Calculated properties

single W adatom on Cu(111) with Mn in a quarter of its top layer
functional: r2SCAN+rVV10
remark: this method missed its lab check on metal adatoms; functionals disagree on its spin; the added element's arrangement is assumed
adsorption energy relative to the free atom (negative = bound): -3.789 eV

Sn monomer on Ta(100)
functional: PBEsol
remark: the same calculation in r2SCAN+rVV10 missed its lab check on metal adatoms
adsorption energy relative to the free atom (negative = bound): -5.344 eV